- ordered Mg<sub>0.4</sub>Zn<sub>0.6</sub>O (space group No. 8), (001) plane strained biaxially by -1%: DFT (PBE) CBM effective mass 0.24 m₀
- Al3P2As (space group P3m1): DFT-LDA unit-cell parameter a 3.888 Å, cell parameter along the c axis 9.522 Å, density ρ 2.902 g/cm^3, average distance from each atom to its closest neighbor 2.365 Å, d<sub>min</sub>(P–first shell) 2.353 Å, longest center-to-vertex distance in the P coordination polyhedron 2.370 Å